First-principles data

With r2SCAN+rVV10, we obtain for the point defect Ni_Pd (4-fold site) in Pd3Te4 (I41/amd) (substitution level 1/12) a substitutional energy of 0.36 eV. Calculations on Ni substituting for Au (site 1 of 3) in Au5Cu3 (Cmmm) (1 in 20) with r2SCAN+rVV10 yield a substitutional energy of 0.19 eV. Calculations on the point defect Sn_V in TiV2Pt9 (P4/mmm) (substitution level 1/8) with MACE-MPA-0 (machine-learned potential) yield a substitutional energy of 0.24 eV. Calculations on vanadium incorporated on the Ti sublattice in TiMnGa4 (P4/mmm) (substitution level 1/4) with r2SCAN+rVV10 (remark: doubtful: the cells may be in different spin or electronic states, so their differences needn't come from the stated change) yield a substitutional energy of 0.10 eV. With HSE06, we obtain for Si substituting for Ge in MgLa2GeO6 (R-3) (1 in 4) a substitutional energy of -3.15 eV. With r2SCAN-L, we obtain for the point defect Ru_Pt in 1T-platinum ditelluride (substitution level 1/9) (remark: doubtful: it includes the strain energy of another functional's geometry) a substitutional energy of 0.41 eV. With r2SCAN+SOC, we obtain for the point defect W_Hf in Ti3Hf2C2N3 (R-3m) (substitution level 1/8) a substitutional energy of 2.84 eV. With MACE-MPA-0 (machine-learned potential), we obtain for the point defect Na_Si in disilicon dinitride oxide (Cmc21) (substitution level 1/12) a substitutional energy of 7.75 eV. Calculations on Zr substituting for Hf (9-fold site) in Hf2MoPtSi2 (Pmn21) (1 in 8) with HSE06 yield a substitutional energy of -0.25 eV. With HSE06, we obtain for the point defect Sb_Nb in Nb4O5 (P42/nmc) (substitution level 1/16) a substitutional energy of 4.31 eV. With PBEsol, we obtain for Zn substituting for Pt (site 2 of 3) in Pt3Al (P4/mbm) (1 in 24) a substitutional energy of -0.39 eV. Calculations on the point defect Cd_In in Cu2TlInS4 (I-4) (substitution level 1/4) with PBEsol yield a substitutional energy of 0.40 eV. With HSE06, we obtain for the point defect Pb_Sn (next to 4 S and 2 Se) in ZrSnS3Se (C2/m) (substitution level 1/4) (remark: doubtful: it includes the strain energy of another functional's geometry) a substitutional energy of 1.40 eV. With HSE06, we obtain for the point defect Zr_Y (next to 2 As and 4 Se) in Y4AsSe3 (I4/mmm) (substitution level 1/16) (remark: doubtful: it includes the strain energy of another functional's geometry) a substitutional energy of 1.77 eV. Calculations on the point defect Bi_Rh in BaSr2RhO5 (Immm) (substitution level 1/4) with PBEsol yield a substitutional energy of 0.51 eV. Calculations on the point defect Se_Cl (site 1 of 2) in KNa2YCl6 (R3) (substitution level 1/18) with r2SCAN+D3(BJ)-ATM (remark: doubtful: it includes the strain energy of another functional's geometry) yield a substitutional energy of 3.23 eV. With PBEsol+D3, we obtain for Ge substituting for As (site 4 of 4) in Ga7AlP4As4 (P3m1) (1 in 12) a substitutional energy of 1.13 eV. With LDA, we obtain for Pb substituting for Ag in AgAlSe2 (P-4m2) (1 in 8) (remark: doubtful: it includes the strain energy of another functional's geometry) a substitutional energy of 1.52 eV. Calculations on the point defect Sn_Ga (next to 3 As and 1 P) in Ga3Al3P2As4 (Pmm2) (substitution level 1/6) with PET-OMat-S (machine-learned potential) yield a substitutional energy of 1.07 eV. Calculations on the point defect Pb_In in Cu5In (P-62m) (substitution level 1/6) with r2SCAN yield a substitutional energy of 1.06 eV. With HSE06, we obtain for the point defect Bi_Se (next to 6 Sn) in Sn2GeSeTe2 (P3m1) (substitution level 1/6) (remark: doubtful: it includes the strain energy of another functional's geometry) a substitutional energy of 1.46 eV. With r2SCAN, we obtain for the point defect Sc_Co in α-cobalt (P63/mmc) (substitution level 1/36) a substitutional energy of 0.47 eV. With r2SCAN+D3(BJ)-ATM, we obtain for the point defect Ti_Y (site 1 of 3) in Y3Sc2In2N7 (R3m) (substitution level 1/9) a substitutional energy of 0.85 eV. With MACE-MPA-0 (machine-learned potential), we obtain for the point defect Zn_Si in CaCo2SiGe (I4mm) (substitution level 1/5) a substitutional energy of 1.59 eV. With SCAN+rVV10, we obtain for the point defect Na_Ni in nickel aluminate (I41/amd) (substitution level 1/4) (remark: doubtful: it includes the strain energy of another functional's geometry) a substitutional energy of -1.90 eV. With HSE06, we obtain for the point defect Fe_Co (site 1 of 3) in Co7B3 (P63mc) (substitution level 1/28) (remark: doubtful: the cells may be in different spin or electronic states, so their differences needn't come from the stated change) a substitutional energy of 0.22 eV. With HSE06, we obtain for S substituting for N (next to 3 V and 3 W) in CrV2WN4 (P-6m2) (1 in 16) (remark: doubtful: it includes the strain energy of another functional's geometry) a substitutional energy of 3.22 eV. Calculations on S substituting for As (site 5 of 6) in Ga5BAs6 (P1) (1 in 24) with HSE06 (remark: doubtful) yield a substitutional energy of 0.29 eV. Calculations on the point defect Sn_Al (site 4 of 4) in WMoCuAl9 (P312) (substitution level 1/27) with optB88-vdW (remark: doubtful: it includes the strain energy of another functional's geometry) yield a substitutional energy of 1.39 eV. With PBEsol, we obtain for Ag substituting for In in rock-salt InN (Fm-3m) (1 in 16) a substitutional energy of 2.83 eV. With r2SCAN, we obtain for the point defect Sn_In (site 2 of 6) in In6NP3As2 (Pm) (substitution level 1/12) a substitutional energy of 0.57 eV. With PBEsol, we obtain for P substituting for Te (site 3 of 4) in MgZn6S3Te4 (Cm) (1 in 12) (remark: doubtful) a substitutional energy of 0.90 eV.